| Formula | Symmetry | Functional | Resistivity ρ at 300 K [μΩ cm] |
|---|---|---|---|
| PtIr2 | Immm | GGA-PBEsol | 7.9 |